DFT results

[optB88-vdW//r2SCAN+rVV10] TiN(111) with NH adsorbed at full coverage in the would-be N positions of the next layer, reaction N-H* + Hf(OtBu)4 → N-Hf(OtBu)3* + tBuOH (Hf(OtBu)4 = tetrakis(tert-butoxo)hafnium), 1.47 nm² supercell (remark: not checked against measurements): energy of the separated products relative to the separated reactants = -0.67 eV
[r2SCAN+rVV10] m-HfO2(-111) with surface hydroxyls present as bridging OH (2.3 nm⁻²) and terminal OH (2.3 nm⁻²), reaction O-H* + Hf(NEtMe)4 → O-Hf(NEtMe)3* + HNEtMe (Hf(NEtMe)4 = tetrakis(ethylmethylamido)hafnium), 1.31 nm² supercell (remark: this method missed its lab check on barriers): reaction barrier from the adsorbed state = 0.21 eV, transition-state energy relative to the separated reactants = -2.29 eV
[r2SCAN+rVV10] pristine W(110), reaction [C6H5O]* + Hf(NMe2)4 → NMe2* + [C6H5O]Hf(NMe2)3* (Hf(NMe2)4 = tetrakis(dimethylamido)hafnium) at a full inhibitor layer of phenol (bound by phenol → C6H5O* + ½ H2; 2.7 per nm²), 1.48 nm² supercell (remark: an unconfirmed saddle): reacting Hf–O bond distance at the saddle point = 2.17 angstrom, reacting Hf–N bond distance at the saddle point = 2.83 angstrom, reacting N–W bond distance at the saddle point = 2.49 angstrom
[transition-state theory on r2SCAN+rVV10] pristine Ru(0001), reaction Ru(EtCp)2 → C14H17Ru* + H* (by C-H scission; Ru(EtCp)2 = bis(ethylcyclopentadienyl)ruthenium) at a full inhibitor layer of (dimethylamino)dimethyl(3,3,3-trifluoropropyl)silane (bound by SiMe2(C2H4CF3)(NMe2) → SiC7H15NF3* + ½ H2; 1.9 per nm²), less one molecule per cell,, 1.57 nm² surface unit cell, gas-phase pressure of 10 Pa (remark: not checked against measurements; an unconfirmed saddle; with estimated vibrations): Arrhenius activation energy Ea with the adsorbed state as initial state, T = 250 °C = 0.62 eV, log10(A / s⁻¹) for the reaction from the adsorbed state at 250 °C = 13.1, log k (base 10, k in s⁻¹) for the surface reaction from the adsorbed state at 250 °C = 7.2, log10(k_rev/s⁻¹) at 250 °C = 8.9, decadic logarithm of the reaction probability per incident molecule at 250 °C = 0.0
[transition-state theory on HSE06-D3(BJ)//r2SCAN+rVV10] chlorine-functionalized SiO2(101) in the α-cristobalite phase with 4.9 Cl per nm², MoCl5 adsorbed, 1.63 nm² supercell (remark: not checked against measurements): log10(k_des/s⁻¹) for molecular desorption at 150 °C = 11.8, log10(k_des/s⁻¹) for molecular desorption at 250 °C = 12.8